Relaxed structures from a DFT study of interstitial H near the interface of amorphous HfO2 on amorphous In2O3

They can include metastable forms and reference structures, such as a clean host or a free molecule. Learned potentials proposed many of the starting structures, and made any amorphous part.

A periodic cell (HHf40In52O158, charge -1), relaxed in r2SCAN:
251
Lattice="11 0 0 0 11 0 0 0 26.2338" pbc="T T T"
O 7.78 3.652 0.009
O 10.883 9.486 0.013
Hf 7.712 8.109 0.209
O 9.531 7.141 0.272
O 5.804 9.419 0.31
O 10.977 4.575 0.429
Hf 5.692 5.42 0.351
In 1.841 5.663 0.507
O 3.968 6.369 0.501
O 1.046 0.841 0.578
In 9.815 0.208 0.663
O 7.713 0.877 0.771
O 2.707 3.664 0.997
O 2.751 9.694 1.093
In 4.197 8.243 1.335
In 5.711 0.313 1.419
In 0.747 2.907 1.424
O 3.771 1.264 1.611
O 6.622 7.054 1.628
O 8.668 9.343 1.657
O 9.892 1.976 1.911
In 10.755 8.288 1.871
O 1.582 7.227 2.028
In 7.909 2.843 2.074
O 5.598 4.557 2.143
In 2.107 0.148 2.451
O 6.089 1.983 2.673
In 4.183 3.05 2.717
O 1.016 4.747 2.913
O 8.247 4.666 3.13
O 0.208 10.148 3.058
O 1.364 1.947 3.301
O 4.281 7.49 3.339
In 7.511 9.174 3.331
O 5.643 10.161 3.271
In 6.489 5.926 3.471
In 10.159 5.321 3.634
O 10.056 7.439 3.726
In 2.375 6.41 3.764
In 10.286 1.417 3.933
O 8.246 1.953 4.112
O 3.499 4.506 4.184
O 7.174 7.57 4.498
O 2.688 10.539 4.496
In 6.339 0.921 4.592
O 4.328 1.991 4.665
In 1.57 3.596 4.679
O 10.426 3.404 4.773
In 4.258 9.028 4.818
In 0.805 9.558 5.027
O 7.917 10.399 4.952
O 2.262 8.014 5.245
O 6.404 5.008 5.429
In 8.284 3.586 5.482
O 1.259 5.577 5.571
In 8.964 7.512 5.649
O 10.732 0.441 5.693
O 9.237 5.486 5.692
In 4.796 3.7 5.83
In 3.199 0.847 6.138
O 6.679 2.389 6.219
O 5.107 10.683 6.166
O 1.83 2.537 6.449
O 10.387 8.865 6.465
O 4.633 7.904 6.614
In 9.009 10.524 6.672
In 10.752 4.921 7.045
In 2.621 6.708 6.976
O 4.175 5.184 7.24
In 6.019 6.325 7.161
O 7.595 7.88 7.194
O 9.628 3.075 7.414
In 0.327 1.567 7.539
O 4.207 2.316 7.476
O 1.888 10.869 7.602
In 6.002 1.341 7.87
In 5.736 9.308 7.877
O 1.576 5.006 8.134
O 7.413 10.75 8.068
O 10.103 6.467 8.316
O 10.134 0.075 8.4
In 2.96 3.583 8.552
O 7.285 5.128 8.58
O 1.717 7.678 8.564
In 0.383 9.241 8.59
O 4.707 10.919 9
In 8.281 7.148 9.089
O 5.932 7.614 9.106
In 8.692 3.456 9.324
O 1.505 2.133 9.367
In 2.665 0.311 9.595
O 6.621 2.357 9.594
In 0.726 6.047 9.727
O 9.572 8.843 9.699
O 10.464 4.326 9.924
In 8.628 10.779 10.001
O 4.037 4.173 10.185
In 6.029 4.462 10.161
O 1.356 9.954 10.441
O 9.329 1.778 10.618
O 6.695 9.976 10.807
In 5.591 0.774 10.854
In 0.346 2.872 11.09
O 7.923 7.286 11.174
In 5.688 7.979 11.173
O 3.613 1.093 11.322
O 7.842 4.233 11.255
O 3.571 7.427 11.257
O 0.471 7.159 11.446
O 1.659 4.734 11.514
O 5.739 5.866 11.721
In 9.694 8.256 11.826
In 2.002 8.6 11.897
In 3.651 5.416 11.964
O 9.041 10.27 12.071
In 8.289 2.572 12.418
O 6.737 1.177 12.484
In 7.705 5.813 12.712
O 0.961 1.6 12.753
O 10.222 3.678 12.844
In 3.042 2.199 13.01
In 0.229 5.504 12.96
O 4.402 3.705 13.117
O 5.805 8.712 13.171
In 7.2 10.255 13.242
O 0.227 9.05 13.327
O 9.511 6.779 13.389
In 10.475 10.981 13.371
O 3.103 9.089 13.583
O 9.273 1.58 14.017
O 7.216 3.546 14.109
O 1.543 3.995 14.25
O 3.985 6.117 14.16
O 6.747 6.082 14.511
O 3.613 1.032 14.603
Hf 0.121 2.659 14.624
O 0.815 6.522 14.694
Hf 4.526 8.145 14.747
O 8.781 9.338 14.693
Hf 5.405 4.372 14.775
In 2.25 10.417 14.919
O 6.899 0.4 15.121
O 0.499 0.539 15.16
Hf 10.491 8.07 15.163
Hf 2.424 5.562 15.518
Hf 7.909 2.275 15.606
O 9.666 3.669 15.614
O 6.224 8.487 15.806
O 1.227 8.832 15.844
O 3.575 3.928 15.959
O 3.941 9.802 16.057
Hf 4.921 0.693 16.178
O 5.865 2.675 16.172
O 9.277 6.588 16.229
O 3.327 7.238 16.342
Hf 7.198 6.886 16.371
Hf 8.07 10.14 16.483
O 9.113 0.918 16.603
O 0.866 2.439 16.622
O 5.728 5.444 16.579
O 10.058 9.53 16.944
Hf 9.399 4.768 17.258
O 1.605 5.082 17.311
Hf 0.062 0.728 17.419
O 7.968 3.334 17.43
O 6.256 10.808 17.452
O 3.629 1.222 17.599
Hf 2.534 3.192 17.644
Hf 2.249 8.433 17.564
O 7.836 8.434 17.749
Hf 6.167 4.162 18.024
O 1.522 10.397 17.964
O 0.493 7.503 18.113
O 7.723 5.683 18.175
O 4.38 3.463 18.579
O 10.545 4.435 18.806
Hf 9.825 8.655 18.815
O 8.465 10.456 18.849
H 5.478 5.856 18.924
O 1.523 1.74 18.977
O 10.11 1.549 19.082
O 2.895 6.657 19.2
O 3.328 9.179 19.205
Hf 6.558 9.825 19.154
Hf 1.081 5.849 19.348
Hf 2.953 0.232 19.37
O 2.141 4.017 19.626
O 5.889 8.053 19.591
O 8.986 7.215 19.911
O 5.024 10.957 19.889
Hf 0.247 2.945 20.15
Hf 7.039 6.345 20.098
O 6.284 4.198 20.17
O 10.458 9.894 20.283
Hf 4.021 7.637 20.427
Hf 8.973 0.604 20.49
Hf 4.156 3.638 20.558
O 0.455 7.424 20.649
O 7.263 1.76 20.718
O 3.615 1.746 20.873
O 7.189 10.26 21.117
O 0.245 4.916 21.193
O 1.915 10.758 21.211
O 8.386 5.174 21.297
O 9.602 2.502 21.387
O 5.41 6.496 21.438
Hf 5.662 0.798 21.616
Hf 0.832 9.101 21.713
Hf 9.836 6.558 21.82
Hf 7.478 3.501 21.852
O 1.091 2.475 22.009
O 3.201 4.723 21.954
O 7.77 7.613 22.037
O 2.795 8.054 21.971
O 5.383 2.828 22.236
O 9.347 0.119 22.439
O 10.001 8.523 22.653
O 4.261 10.896 22.746
Hf 2.482 1.064 22.815
Hf 8.043 9.536 22.907
Hf 1.311 4.456 23
O 0.679 6.478 23.18
Hf 10.241 1.788 23.328
O 6.457 4.775 23.25
Hf 6.428 6.795 23.319
O 6.793 0.325 23.58
O 8.244 2.802 23.59
Hf 4.431 4.396 23.631
O 6.146 8.833 23.662
O 2.996 2.822 23.82
O 1.164 9.043 23.796
O 0.83 0.602 23.86
O 9.263 6.257 23.911
O 4.509 6.455 23.889
O 10.791 3.656 24.036
Hf 2.607 7.315 23.957
O 2.493 5.226 24.506
Hf 5.021 10.29 24.56
Hf 10.476 7.851 24.678
O 8.598 9.011 24.823
O 3.151 0.433 24.871
O 3.507 8.902 24.927
O 9.369 1.138 25.077
Hf 7.431 1.761 25.125
In 9.396 4.716 25.327
O 6.872 6.575 25.362
O 4.983 3.866 25.516
Hf 1.758 10.115 25.525
O 5.481 1.106 25.625
O 1.283 7.358 25.591
In 3.549 2.236 25.884

A periodic cell (HHf40In52O158, charge -1), relaxed in r2SCAN:
251
Lattice="11 0 0 0 11 0 0 0 26.2338" pbc="T T T"
O 10.928 9.509 -0.002
O 7.807 3.716 0.058
Hf 7.752 8.144 0.225
Hf 5.712 5.417 0.325
O 9.567 7.149 0.274
O 5.866 9.468 0.274
O 0.035 4.592 0.421
In 1.891 5.684 0.494
O 4.004 6.409 0.49
O 1.118 0.871 0.57
In 9.906 0.232 0.704
O 7.784 0.89 0.836
O 2.759 3.693 1.004
O 2.808 9.704 1.065
In 4.291 8.28 1.32
In 5.74 0.339 1.402
In 0.8 2.934 1.428
O 3.804 1.286 1.598
O 6.637 7.13 1.655
O 8.718 9.361 1.664
In 10.79 8.297 1.848
O 9.949 2.018 1.926
O 1.595 7.228 2.028
In 7.947 2.867 2.087
O 5.614 4.588 2.134
In 2.153 0.155 2.43
O 6.115 2.008 2.674
In 4.209 3.068 2.711
O 1.032 4.755 2.926
O 0.24 10.171 3.032
O 8.256 4.678 3.187
O 1.409 1.958 3.308
O 4.31 7.498 3.335
In 7.53 9.178 3.317
O 5.664 10.172 3.25
In 6.477 5.961 3.469
In 10.183 5.352 3.646
O 10.078 7.472 3.732
In 2.403 6.423 3.754
In 10.329 1.448 3.938
O 8.281 1.952 4.11
O 3.523 4.524 4.186
O 7.18 7.592 4.508
O 2.707 10.541 4.484
In 6.359 0.931 4.574
O 4.342 2.003 4.659
In 1.597 3.611 4.683
O 10.449 3.429 4.799
In 4.273 9.037 4.806
In 0.813 9.558 5.003
O 7.917 10.396 4.958
O 2.272 8.022 5.236
In 8.287 3.616 5.446
O 6.401 5.033 5.43
O 1.274 5.589 5.576
O 10.748 0.444 5.687
O 9.244 5.51 5.7
In 8.964 7.533 5.65
In 4.806 3.71 5.828
In 3.209 0.854 6.122
O 6.696 2.408 6.199
O 5.13 10.697 6.155
O 1.845 2.546 6.453
O 10.395 8.876 6.466
O 4.635 7.913 6.605
In 9.02 10.544 6.665
In 10.757 4.921 7.033
In 2.62 6.711 6.971
In 6.016 6.334 7.155
O 7.592 7.888 7.205
O 4.175 5.189 7.252
O 9.638 3.082 7.428
In 0.333 1.575 7.534
O 4.22 2.324 7.467
O 1.896 10.871 7.58
In 6.017 1.347 7.837
In 5.747 9.313 7.854
O 1.567 4.993 8.143
O 7.424 10.758 8.083
O 10.091 6.449 8.335
O 10.143 0.079 8.398
In 2.959 3.576 8.545
O 7.275 5.137 8.594
O 1.703 7.664 8.561
In 0.367 9.226 8.572
O 4.712 10.924 8.966
In 8.269 7.143 9.097
O 5.912 7.62 9.099
In 8.689 3.478 9.326
O 1.505 2.124 9.367
In 2.659 0.291 9.567
O 6.614 2.373 9.573
In 0.718 6.031 9.734
O 9.548 8.848 9.695
O 10.452 4.32 9.975
In 8.635 10.794 9.999
O 4.023 4.138 10.205
In 6.01 4.47 10.162
O 1.352 9.933 10.406
O 9.295 1.793 10.618
In 5.58 0.798 10.797
O 6.638 9.972 10.844
In 0.34 2.84 11.101
O 7.888 7.285 11.185
In 5.631 7.977 11.152
O 3.607 1.038 11.306
O 7.802 4.259 11.287
O 3.522 7.416 11.267
O 0.421 7.143 11.45
O 1.638 4.739 11.53
O 5.697 5.876 11.726
In 9.652 8.263 11.815
In 1.95 8.599 11.888
In 3.621 5.4 11.975
O 8.975 10.281 12.065
In 8.239 2.58 12.409
O 6.664 1.21 12.474
O 1.007 1.667 12.781
In 7.622 5.846 12.755
O 10.17 3.677 12.85
In 3.071 2.161 12.977
In 0.188 5.504 12.953
O 4.37 3.704 13.148
O 5.785 8.638 13.182
In 7.082 10.262 13.168
O 0.165 9.021 13.293
O 9.452 6.779 13.417
O 3.091 9.087 13.571
In 10.21 10.824 13.637
O 9.2 1.588 14.013
O 7.142 3.487 14.16
O 3.945 6.109 14.172
O 1.46 4.056 14.28
O 3.635 1.001 14.604
Hf 0.071 2.676 14.559
O 6.666 6.021 14.595
O 8.746 9.377 14.627
O 0.758 6.503 14.73
Hf 4.492 8.107 14.733
Hf 5.357 4.324 14.844
In 2.193 10.461 14.815
O 6.818 0.334 15.124
O 0.457 0.583 15.165
Hf 10.395 7.981 15.154
Hf 2.385 5.543 15.515
Hf 7.866 2.212 15.613
O 9.594 3.623 15.634
O 1.131 8.878 15.707
O 6.173 8.435 15.834
O 3.507 3.855 15.928
O 3.8 9.789 16.125
Hf 4.877 0.651 16.229
O 5.814 2.593 16.23
O 9.152 6.514 16.26
O 3.308 7.223 16.339
Hf 7.07 6.786 16.49
Hf 8 10.041 16.48
O 9.07 0.799 16.561
O 0.787 2.501 16.605
O 5.651 5.298 16.721
O 9.955 9.306 16.873
Hf 9.32 4.714 17.295
O 1.665 5.11 17.342
Hf 10.993 0.813 17.425
Hf 2.216 8.566 17.358
O 7.965 3.197 17.471
O 6.233 10.743 17.485
O 3.573 1.324 17.614
Hf 2.452 3.137 17.577
O 7.762 8.362 17.794
O 1.449 10.465 17.836
Hf 6.158 3.865 18.109
O 0.613 7.502 18.092
O 7.628 5.568 18.247
H 4.105 4.106 18.355
O 10.563 4.459 18.781
Hf 9.89 8.63 18.817
O 8.488 10.377 18.827
O 1.379 1.669 18.945
O 9.974 1.622 19.044
Hf 6.557 9.687 19.136
O 2.999 9.032 19.219
O 5.399 2.427 19.35
Hf 1.154 5.847 19.329
O 5.759 7.876 19.333
Hf 2.798 0.167 19.369
O 2.09 3.878 19.551
O 3.102 6.229 19.61
O 4.833 10.676 19.776
O 5.875 4.801 19.938
O 9.043 7.192 19.88
Hf 0.192 2.949 20.155
Hf 7.089 6.454 20.192
O 10.526 9.926 20.233
Hf 4.037 3.785 20.339
Hf 8.965 0.581 20.489
Hf 3.979 7.686 20.48
O 0.476 7.425 20.611
O 3.455 1.775 20.794
O 7.369 1.838 20.846
Hf 5.491 1.112 21.043
O 7.164 10.315 21.044
O 0.27 4.916 21.16
O 8.373 5.117 21.238
O 1.953 10.739 21.24
O 9.677 2.454 21.431
O 5.456 6.764 21.519
Hf 0.846 9.085 21.718
Hf 9.872 6.532 21.819
O 3.18 4.722 21.941
O 1.124 2.497 22.012
O 5.352 3.042 22.043
Hf 7.468 3.531 22.004
O 7.811 7.576 21.989
O 2.771 8.101 22.024
O 9.386 0.104 22.434
O 10.015 8.505 22.611
O 4.547 0.262 22.676
Hf 2.585 1.133 22.764
Hf 8.05 9.59 22.905
Hf 1.341 4.468 22.997
O 0.681 6.488 23.162
Hf 10.336 1.77 23.344
O 6.488 4.845 23.268
Hf 6.446 6.88 23.368
Hf 4.444 4.432 23.548
O 8.265 2.819 23.638
O 6.126 8.883 23.555
O 0.925 0.605 23.838
O 3.023 2.864 23.819
O 1.142 9.046 23.807
O 7.082 0.161 23.948
O 9.275 6.233 23.889
O 4.529 6.476 23.896
O 10.812 3.661 24.026
Hf 2.639 7.346 23.983
O 2.506 5.252 24.497
Hf 5.111 10.413 24.468
Hf 10.499 7.847 24.661
O 3.232 0.463 24.813
O 8.617 8.926 24.771
O 3.553 8.973 24.848
O 9.506 1.215 25.139
Hf 7.522 1.724 25.193
In 9.437 4.718 25.343
O 6.882 6.622 25.394
O 4.99 3.92 25.465
Hf 1.816 10.153 25.479
O 5.524 1.202 25.638
O 1.312 7.37 25.591
In 3.595 2.274 25.864

A periodic cell (HHf40In52O158, charge -1), relaxed in r2SCAN:
251
Lattice="11 0 0 0 11 0 0 0 26.2338" pbc="T T T"
O 10.925 9.501 0
Hf 7.74 8.159 0.195
Hf 5.647 5.453 0.335
O 9.558 7.168 0.27
O 5.865 9.475 0.273
O 0.025 4.597 0.411
In 1.862 5.712 0.492
O 3.959 6.43 0.539
In 9.876 0.238 0.634
O 1.098 0.836 0.578
O 7.756 0.886 0.763
O 2.74 3.687 0.998
O 2.837 9.662 1.107
In 5.744 0.344 1.401
In 0.786 2.933 1.435
In 4.364 8.276 1.416
O 3.794 1.272 1.606
O 6.555 7.2 1.672
O 8.696 9.349 1.666
O 9.931 1.996 1.897
In 10.739 8.301 1.885
In 7.942 2.853 2.056
O 5.611 4.592 2.124
O 1.526 7.21 2.051
In 2.14 0.136 2.442
O 6.111 2.009 2.662
In 4.2 3.062 2.706
O 1.019 4.726 2.926
O 8.263 4.691 3.091
O 0.226 10.156 3.057
O 5.64 10.141 3.224
O 1.39 1.935 3.303
In 7.502 9.139 3.318
O 4.277 7.468 3.394
In 6.5 5.93 3.47
In 10.169 5.324 3.644
O 10.037 7.445 3.746
In 2.37 6.406 3.766
In 10.308 1.408 3.916
O 8.265 1.949 4.092
O 3.509 4.493 4.185
O 7.164 7.562 4.525
O 2.692 10.524 4.495
In 6.349 0.909 4.571
O 4.346 1.972 4.654
In 1.58 3.583 4.684
O 10.433 3.392 4.778
In 4.248 9.012 4.851
O 7.906 10.385 4.936
In 0.803 9.55 5.029
O 2.25 8.005 5.264
O 6.416 4.983 5.424
In 8.299 3.558 5.489
O 1.261 5.563 5.573
O 10.726 0.431 5.688
O 9.236 5.468 5.694
In 8.958 7.497 5.665
In 4.806 3.679 5.824
In 3.207 0.833 6.131
O 6.695 2.355 6.214
O 5.109 10.654 6.159
O 1.837 2.519 6.453
O 10.379 8.857 6.472
O 4.623 7.878 6.641
In 9.002 10.519 6.659
In 10.752 4.899 7.044
In 2.619 6.688 6.984
O 4.177 5.157 7.238
In 6.018 6.299 7.161
O 7.586 7.854 7.21
O 9.626 3.052 7.413
In 0.33 1.542 7.537
O 4.216 2.295 7.468
O 1.889 10.848 7.592
In 6.007 1.316 7.865
In 5.738 9.279 7.891
O 1.576 4.981 8.135
O 7.412 10.724 8.068
O 10.094 6.441 8.321
O 10.13 0.051 8.397
In 2.963 3.558 8.547
O 7.279 5.101 8.583
O 1.705 7.652 8.572
In 0.365 9.211 8.588
O 4.708 10.896 8.995
In 8.271 7.115 9.105
O 5.928 7.582 9.121
In 8.687 3.433 9.322
O 1.508 2.106 9.364
In 2.662 0.278 9.587
O 6.619 2.333 9.594
In 0.72 6.017 9.728
O 9.559 8.814 9.711
O 10.463 4.291 9.922
In 8.624 10.75 10.002
O 4.037 4.143 10.188
In 6.028 4.442 10.171
O 1.351 9.924 10.436
O 9.322 1.749 10.615
O 6.687 9.953 10.812
In 5.591 0.753 10.851
In 0.345 2.834 11.086
O 7.903 7.247 11.193
In 5.682 7.948 11.184
O 3.611 1.066 11.312
O 7.839 4.22 11.259
O 3.563 7.393 11.262
O 0.449 7.126 11.447
O 1.651 4.709 11.508
O 5.727 5.834 11.747
In 9.67 8.218 11.838
In 1.987 8.564 11.889
In 3.639 5.38 11.968
O 9.026 10.239 12.081
In 8.284 2.552 12.405
O 6.731 1.158 12.49
O 0.96 1.567 12.754
O 10.22 3.639 12.834
In 7.666 5.78 12.763
In 0.203 5.471 12.947
In 3.042 2.162 13.002
O 4.401 3.669 13.133
O 5.814 8.676 13.185
In 7.19 10.234 13.248
O 0.21 9.006 13.33
O 9.479 6.739 13.398
In 10.453 10.937 13.393
O 3.097 9.05 13.573
O 9.265 1.56 14.009
O 7.204 3.555 14.104
O 1.543 3.972 14.233
O 3.975 6.075 14.157
O 3.621 0.985 14.583
Hf 0.133 2.63 14.621
O 6.687 6.056 14.581
O 0.786 6.498 14.678
Hf 4.513 8.104 14.748
O 8.799 9.335 14.725
Hf 5.363 4.363 14.796
In 2.236 10.378 14.9
O 6.896 0.383 15.127
O 0.495 0.512 15.154
Hf 10.487 8.037 15.182
Hf 2.387 5.543 15.51
Hf 7.917 2.25 15.567
O 9.683 3.662 15.599
O 6.186 8.458 15.839
O 1.197 8.823 15.85
O 3.57 3.918 15.959
O 3.915 9.768 16.056
Hf 4.901 0.632 16.173
O 5.882 2.651 16.197
O 9.214 6.558 16.215
O 3.29 7.223 16.303
Hf 7.15 6.87 16.438
Hf 8.077 10.148 16.509
O 9.106 0.929 16.6
O 0.887 2.401 16.609
O 5.674 5.4 16.704
O 10.074 9.627 16.999
Hf 9.394 4.763 17.231
O 1.534 5.037 17.263
Hf 0.064 0.691 17.42
O 8.015 3.284 17.41
O 6.229 10.736 17.45
O 3.594 1.184 17.554
Hf 2.537 3.174 17.643
Hf 2.254 8.421 17.591
O 7.891 8.414 17.737
Hf 6.221 4.008 17.974
O 0.359 7.48 18.016
O 1.503 10.36 18.041
O 7.645 5.649 18.215
O 4.421 3.353 18.563
O 10.5 4.416 18.801
Hf 9.837 8.667 18.82
O 8.377 10.449 18.858
O 1.546 1.757 18.988
O 2.663 6.869 18.994
O 10.121 1.526 19.07
Hf 6.492 9.734 19.144
O 3.453 9.178 19.177
Hf 0.997 5.872 19.289
Hf 2.979 0.227 19.376
O 5.87 7.838 19.365
O 2.15 4.084 19.583
O 5.049 0.004 19.827
H 4.298 5.634 19.777
O 9.034 7.181 19.909
Hf 0.258 2.949 20.139
O 6.28 4.372 20.077
Hf 7.16 6.375 20.198
Hf 4.025 7.466 20.341
O 10.433 9.915 20.291
Hf 8.95 0.608 20.458
Hf 4.166 3.784 20.508
O 0.448 7.456 20.618
O 7.25 1.805 20.676
O 3.63 1.764 20.869
O 7.128 10.233 21.105
O 0.26 4.937 21.18
O 1.943 10.751 21.194
O 9.614 2.506 21.355
O 8.439 5.167 21.351
Hf 5.615 0.858 21.543
O 5.542 6.658 21.522
Hf 0.869 9.109 21.7
Hf 7.486 3.508 21.861
Hf 9.891 6.575 21.854
O 2.816 7.972 21.911
O 1.113 2.509 21.994
O 3.202 4.777 21.99
O 7.845 7.62 22.024
O 5.393 2.915 22.159
O 9.317 0.152 22.414
O 10.045 8.56 22.666
O 4.295 10.923 22.73
Hf 2.507 1.082 22.791
Hf 8.057 9.574 22.897
Hf 1.327 4.476 22.996
O 0.676 6.491 23.189
Hf 10.264 1.803 23.298
O 6.494 4.785 23.263
Hf 6.51 6.811 23.365
O 6.818 0.336 23.586
O 8.246 2.792 23.552
Hf 4.459 4.408 23.623
O 6.211 8.834 23.701
O 0.84 0.617 23.801
O 3.026 2.829 23.819
O 1.234 9.055 23.764
O 9.256 6.303 23.926
Hf 2.67 7.326 23.923
O 10.784 3.679 24.013
O 4.581 6.448 23.951
O 2.507 5.252 24.508
Hf 5.068 10.321 24.539
Hf 10.515 7.893 24.679
O 8.635 9.047 24.82
O 3.167 0.426 24.864
O 3.573 8.907 24.878
O 9.405 1.156 25.055
Hf 7.464 1.768 25.118
In 9.424 4.753 25.339
O 6.921 6.568 25.43
O 4.986 3.889 25.521
Hf 1.838 10.058 25.545
O 5.503 1.146 25.615
O 1.346 7.425 25.573
In 3.551 2.237 25.879
O 7.835 3.638 26.22

A periodic cell (HHf40In52O158, charge -1), relaxed in r2SCAN:
251
Lattice="11 0 0 0 11 0 0 0 26.2338" pbc="T T T"
O 7.75 3.725 0.019
O 9.519 7.16 0.235
Hf 7.699 8.146 0.189
O 5.799 9.431 0.3
O 10.991 4.61 0.434
Hf 5.733 5.395 0.355
In 1.859 5.698 0.453
O 4.003 6.358 0.501
In 9.816 0.253 0.605
O 1.047 0.845 0.563
O 7.701 0.91 0.746
O 2.714 3.678 1.006
O 2.758 9.674 1.075
In 4.225 8.235 1.322
In 5.707 0.314 1.414
In 0.752 2.934 1.431
O 3.76 1.256 1.616
O 6.652 7.066 1.63
O 8.668 9.367 1.634
O 9.897 1.993 1.886
In 10.743 8.298 1.85
O 1.561 7.216 2.01
In 7.907 2.844 2.063
O 5.604 4.558 2.155
In 2.102 0.136 2.433
O 6.085 1.985 2.66
In 4.178 3.05 2.712
O 1.014 4.739 2.928
O 0.222 10.132 3.069
O 8.239 4.648 3.165
O 1.362 1.936 3.296
O 4.292 7.473 3.325
In 7.542 9.154 3.323
O 5.671 10.148 3.256
In 6.477 5.937 3.474
In 10.16 5.324 3.634
In 2.377 6.398 3.742
O 10.002 7.439 3.691
In 10.293 1.391 3.91
O 8.257 1.916 4.076
O 3.495 4.502 4.188
O 7.147 7.579 4.517
O 2.717 10.518 4.472
In 6.355 0.901 4.563
O 4.337 1.986 4.65
In 1.564 3.585 4.684
O 10.417 3.386 4.757
In 4.286 9.007 4.809
In 0.84 9.559 5.046
O 7.941 10.369 4.957
O 2.284 7.992 5.236
In 8.294 3.578 5.433
O 6.406 5.005 5.426
O 1.246 5.569 5.57
In 8.956 7.509 5.64
O 10.738 0.425 5.685
O 9.245 5.484 5.697
In 4.801 3.691 5.82
In 3.221 0.833 6.11
O 5.148 10.677 6.139
O 6.699 2.383 6.175
O 1.845 2.512 6.438
O 10.404 8.835 6.465
O 4.658 7.889 6.615
In 9.03 10.506 6.679
In 10.751 4.904 7.049
In 2.628 6.674 6.963
O 4.19 5.167 7.247
In 6.038 6.302 7.161
O 7.615 7.862 7.214
O 9.646 3.046 7.402
In 0.344 1.535 7.529
O 4.232 2.295 7.458
O 1.909 10.824 7.54
In 6.035 1.307 7.801
In 5.779 9.275 7.861
O 1.591 4.957 8.122
O 7.443 10.724 8.09
O 10.165 0.03 8.408
O 10.11 6.429 8.362
In 2.979 3.541 8.552
O 7.306 5.117 8.577
O 1.72 7.624 8.556
In 0.37 9.174 8.584
O 4.737 10.885 8.934
In 8.284 7.115 9.123
O 5.967 7.595 9.13
O 1.535 2.072 9.346
In 8.722 3.416 9.311
In 2.686 0.238 9.529
O 6.656 2.35 9.523
In 0.752 5.978 9.732
O 9.568 8.823 9.749
O 10.513 4.232 9.921
In 8.657 10.741 10.05
O 4.079 4.101 10.189
In 6.063 4.444 10.155
O 1.392 9.885 10.385
O 9.328 1.72 10.617
In 5.613 0.802 10.741
O 6.664 9.973 10.845
In 0.388 2.78 11.101
O 3.644 1.022 11.241
O 7.871 4.212 11.242
O 7.939 7.238 11.226
O 3.58 7.373 11.248
In 5.694 7.932 11.193
O 0.455 7.101 11.435
O 1.7 4.699 11.487
O 5.761 5.824 11.746
In 3.675 5.37 11.949
In 9.698 8.227 11.867
In 1.985 8.544 11.865
O 8.934 10.206 12.205
O 6.652 1.258 12.439
In 8.312 2.54 12.393
O 1.106 1.686 12.788
O 10.224 3.638 12.825
In 7.717 5.755 12.768
In 3.146 2.134 12.923
In 0.272 5.439 12.931
O 4.426 3.687 13.126
O 5.824 8.639 13.208
In 7.009 10.321 13.157
O 0.228 8.999 13.304
O 9.555 6.716 13.436
O 3.118 9.002 13.543
In 10.146 10.699 13.838
O 9.272 1.568 14.003
O 7.221 3.529 14.088
O 4.054 6.069 14.195
O 1.491 4.064 14.295
O 3.701 0.91 14.488
Hf 0.154 2.624 14.587
O 6.778 6.022 14.597
O 0.97 6.537 14.598
In 2.202 10.392 14.733
Hf 5.42 4.339 14.793
Hf 4.523 8.093 14.777
O 8.979 9.253 14.942
O 6.936 0.321 15.102
O 0.527 0.548 15.181
Hf 10.543 7.816 15.184
Hf 2.492 5.509 15.505
Hf 7.935 2.244 15.578
O 9.66 3.615 15.622
O 1.116 8.917 15.817
O 3.597 3.838 15.904
O 6.166 8.397 15.896
Hf 4.889 0.643 16.138
O 3.798 9.759 16.054
O 5.891 2.607 16.183
O 9.287 6.412 16.191
O 3.327 7.225 16.338
Hf 7.21 6.848 16.456
O 9.125 0.943 16.568
O 0.885 2.479 16.592
O 5.699 5.368 16.701
Hf 8.11 10.146 16.652
Hf 9.394 4.696 17.286
O 10.132 9.873 17.316
O 1.825 5.118 17.373
Hf 2.318 8.6 17.431
O 6.141 10.656 17.384
Hf 0.078 0.722 17.484
O 3.559 1.193 17.502
O 7.991 3.231 17.466
Hf 2.55 3.112 17.614
O 8.155 8.321 17.629
O 0.465 7.439 17.871
Hf 6.214 4.004 18.008
O 1.555 10.365 18.118
O 7.672 5.623 18.232
O 4.405 3.347 18.565
O 10.645 4.52 18.769
Hf 10.011 8.556 18.845
O 8.116 10.52 18.876
O 1.462 1.697 18.955
O 10.032 1.586 19.055
H 2.348 7.552 19.075
O 3.738 9.278 19.05
Hf 6.238 9.821 19.18
Hf 1.349 5.883 19.262
O 5.917 7.832 19.259
Hf 2.952 0.291 19.409
O 2.064 3.89 19.6
O 3.444 5.831 19.732
O 5.012 0.271 19.807
O 8.996 7.221 19.949
Hf 0.197 2.991 20.127
O 6.121 4.522 20.067
Hf 7.131 6.447 20.196
Hf 3.99 7.608 20.323
O 10.376 9.957 20.28
Hf 8.859 0.624 20.407
Hf 4.037 3.853 20.491
O 0.424 7.517 20.482
O 7.191 1.869 20.682
O 3.515 1.844 20.933
O 6.95 10.251 21.146
O 0.283 4.966 21.172
O 1.923 10.749 21.169
O 8.428 5.165 21.294
O 9.544 2.546 21.356
O 5.439 6.77 21.453
Hf 5.566 0.947 21.605
Hf 0.801 9.139 21.672
Hf 9.89 6.553 21.788
Hf 7.441 3.557 21.866
O 2.753 8.058 21.864
O 1.022 2.514 22.008
O 7.761 7.617 22.032
O 3.115 4.721 22.061
O 5.338 2.966 22.176
O 9.216 0.173 22.378
O 9.986 8.552 22.611
O 4.229 10.943 22.721
Hf 2.44 1.115 22.793
Hf 7.994 9.581 22.866
Hf 1.266 4.473 23.011
O 0.688 6.537 23.113
O 6.423 4.865 23.199
Hf 10.19 1.822 23.272
Hf 6.374 6.875 23.344
O 6.74 0.401 23.591
O 8.17 2.855 23.568
Hf 4.402 4.413 23.637
O 6.14 8.89 23.691
O 1.163 9.076 23.742
O 0.759 0.616 23.779
O 2.966 2.826 23.858
O 9.297 6.285 23.891
O 4.465 6.474 23.868
Hf 2.582 7.344 23.886
O 10.723 3.674 24.037
O 2.436 5.262 24.535
Hf 4.987 10.343 24.535
Hf 10.454 7.902 24.636
O 8.58 9.04 24.784
O 3.1 0.438 24.852
O 3.503 8.914 24.873
O 9.32 1.177 25.033
Hf 7.385 1.795 25.111
In 9.394 4.786 25.357
O 6.863 6.598 25.362
O 4.989 3.866 25.505
Hf 1.76 10.08 25.516
O 5.439 1.125 25.64
O 1.283 7.43 25.552
In 3.513 2.232 25.893
O 10.862 9.511 26.221
